First-principles data

| Crystal | Symmetry | System | Method | Remark | Result |
|---|---|---|---|---|---|
| intermetallic ScCo | Pm3̄m, cubic | (110) slab | RPBE | - | RPBE adsorption energy of H -0.88 eV; RPBE-calculated adsorption energy E_ads for OH -1.77 eV; energy of adsorption of H minus that of OH using the Hammer–Hansen–Nørskov revised PBE (RPBE) functional 0.89 eV |
| Pd5Al | Pnma | - | RPBE | - | RPBE adsorption energy of H -0.434 eV; RPBE-calculated adsorption energy E_ads for CO -1.54 eV; energy of adsorption of H minus that of CO using the Hammer–Hansen–Nørskov revised PBE (RPBE) functional 1.11 eV |
| intermetallic ZrTi₂Ga₅ | I4/mmm, tetragonal | (114) slab | RPBE | - | RPBE adsorption energy of H -0.62 eV; RPBE-calculated adsorption energy E_ads for OH -1.561 eV; energy of adsorption of H minus that of OH using the Hammer–Hansen–Nørskov revised PBE (RPBE) functional 0.94 eV |
| hafnium nickel arsenide (HfNi₄As₂) | P4₂/mnm, tetragonal | (211) slab | RPBE | - | RPBE adsorption energy of H -0.59 eV; RPBE-calculated adsorption energy E_ads for CH₃ 0.55 eV; energy of adsorption of H minus that of CH₃ using the Hammer–Hansen–Nørskov revised PBE (RPBE) functional -1.14 eV |
| BiIrO4 | P21/c | (100) surface | RPBE | - | RPBE adsorption energy of H -1.14 eV; RPBE-calculated adsorption energy E_ads for OOH 4.259 eV; energy of adsorption of H minus that of OOH using the Hammer–Hansen–Nørskov revised PBE (RPBE) functional -5.40 eV |
| gadolinium cobalt boride (GdCo₄B) | P6/mmm, hexagonal | (112̄2) slab | RPBE | - | RPBE adsorption energy of H -0.78 eV; RPBE adsorption energy of S -3.129 eV; DFT-RPBE ΔΔE_ads(H − S) 2.35 eV |
| B2 FeCo | Pm-3m | (110) surface, slab: large | RPBE | - | RPBE adsorption energy of H -0.456 eV; RPBE-calculated adsorption energy E_ads for CO -1.48 eV; energy of adsorption of H minus that of CO using the Hammer–Hansen–Nørskov revised PBE (RPBE) functional 1.02 eV |
| Hf2ZrO | Cc | (021) surface | RPBE | - | RPBE adsorption energy of H -1.136 eV |
| intermetallic Dy₃Hg₅Tl | P6₃/mcm, hexagonal | (101̄0) slab | RPBE | - | RPBE adsorption energy of H -0.41 eV |
| magnesium germanium arsenide | I4̄2d, tetragonal | - | RPBE | - | RPBE adsorption energy of H 0.15 eV |
| intermetallic Fe₃Ni₆Zn | P2₁/m, monoclinic | (113) slab | RPBE | - | RPBE adsorption energy of H -0.515 eV; RPBE-calculated adsorption energy E_ads for CO -1.60 eV; energy of adsorption of H minus that of CO using the Hammer–Hansen–Nørskov revised PBE (RPBE) functional 1.09 eV |
| Ta3SiC | Cmcm | (130) surface | RPBE | - | RPBE adsorption energy of H -0.72 eV |
| Pd2BiTe | P-6m2 | (10-10) surface | RPBE | - | RPBE adsorption energy of H -0.16 eV |
| intermetallic Ca₆Pd₅ | C2/m, monoclinic | (100) slab | RPBE | - | RPBE adsorption energy of H -0.35 eV; RPBE-calculated adsorption energy E_ads for CO -0.97 eV; energy of adsorption of H minus that of CO using the Hammer–Hansen–Nørskov revised PBE (RPBE) functional 0.62 eV |
| barium palladium arsenide (BaPd₅As₂) | Immm, orthorhombic | - | RPBE | −0.26 eV on another face | RPBE adsorption energy of H -0.59 eV |
| titanium copper antimonide (Ti₂CuSb₃) | P4̄m2, tetragonal | (001) slab, slab: large | RPBE | - | RPBE adsorption energy of H -0.08 eV |
| PrGeSi | Imma, orthorhombic | (001) slab | RPBE | - | RPBE adsorption energy of H 0.01 eV |
| magnesium zinc telluride (MgZn₂Te₃) | Cc, monoclinic | (010) slab | RPBE | - | RPBE adsorption energy of H 1.54 eV |
| intermetallic Li₂Sm₂Zn₁₅ | R3̄m, rhombohedral | (0001) slab | RPBE | relaxed again to a volume 8% larger than its try's | RPBE adsorption energy of H -0.10 eV |
| intermetallic TiW₇ | Im3̄m, cubic | (110) slab | RPBE | - | RPBE adsorption energy of H -0.81 eV; RPBE-calculated adsorption energy E_ads for OH -1.274 eV; energy of adsorption of H minus that of OH using the Hammer–Hansen–Nørskov revised PBE (RPBE) functional 0.47 eV |
| Y₅AsTe₄ | I4/mmm, tetragonal | (001) slab | RPBE | - | RPBE adsorption energy of H 0.62 eV; RPBE-calculated adsorption energy E_ads for OH -0.90 eV; energy of adsorption of H minus that of OH using the Hammer–Hansen–Nørskov revised PBE (RPBE) functional 1.52 eV |
| CaPtBi2 | P4/nmm | (101) surface | RPBE | - | RPBE adsorption energy of H -0.122 eV; RPBE-calculated adsorption energy E_ads for CO -0.87 eV; energy of adsorption of H minus that of CO using the Hammer–Hansen–Nørskov revised PBE (RPBE) functional 0.75 eV |
| Ti3Nb2Mo | P21/m | (10-1) surface, slab: large | RPBE | - | RPBE adsorption energy of H -0.91 eV; RPBE-calculated adsorption energy E_ads for OH -1.886 eV; energy of adsorption of H minus that of OH using the Hammer–Hansen–Nørskov revised PBE (RPBE) functional 0.98 eV |
| Ga₂GeTe | I4̄2d, tetragonal | (110) slab | RPBE | - | RPBE adsorption energy of H 0.33 eV |